{"formula": "C9H6FNO3Se", "sg": "#2", "xc": "r2SCAN+D3(BJ)-ATM", "volume [Å³ per atom]": 10.8}